Calculated properties

Formula & Symmetry & Case & Theory & Remark & Result \\
\hline
CdZnGe2P4 & I-4 & Ga on Ge's site & the study of a defect (r²SCAN, against HSE06's band edges) & - & dopant formation energy ΔE$_{f}$ at E$_{F}$ = E$_{VBM}$ + E$_{g}$/2 0.08 eV \\
HfVAs & Pnma & - & r²SCAN & - & compression modulus 137 GPa \\
La$_{3}$AuSi$_{3}$ & C2/m, no. 12 & - & r²SCAN & - & rigidity modulus 47 GPa; elastic modulus 118 GPa \\
LuMg$_{4}$Ga$_{2}$ & Cmmm, no. 65 & - & r²SCAN & - & computed E$_{g}$ 0.0 eV \\
CuGeAsSe & Pca2$_{1}$, no. 29 & - & r²SCAN+rVV10 & - & mean atomic volume 21 Å³ per atom \\
KPd$_{2}$Hg$_{3}$ & P6/mmm, no. 191 & - & r²SCAN & - & magnetic moment 0.0 μB per atom \\
Na2TlGdCl6 & P21 & - & r²SCAN & - & computed E$_{g}$ 3.6 eV \\
GdCu$_{4}$Au (111) & F-43m, no. 216 & - & r²SCAN & - & E$_{surf}$ 1.5 J m-2 \\
BaSr$_{7}$Ta$_{32}$O$_{88}$ & P312, no. 149 & - & HSE06 & - & computed band gap in the presence of spin-orbit coupling 4.87 eV \\
GeAsSe & Pnna & (001) surface & r²SCAN+rVV10 & - & valence band maximum below the vacuum level 5.9 eV \\
Ti$_{3}$SnO$_{8}$ & Cmmm, no. 65 & - & r²SCAN & - & self-trapping energy for holes 0.20 eV; depth of the in-gap state of the self-trapped hole 1.07 eV \\
rhombohedral NbCaN₂(101̄4) surface & R3̄m, No. 166 & - & RPBE & on (10−14), N next to Ca, H to Ca and N & activation barrier E$_{a}$ for dissociating gaseous NH$_{3}$ on the surface, calculated with the RPBE functional 0.15 eV; DFT-RPBE NH$_{3}$ dissociation barrier relative to the adsorbed molecule 0.53 eV; transition-state energy E$_{TS}$ for dissociative adsorption of NH$_{3}$ with the RPBE functional 0.151 eV \\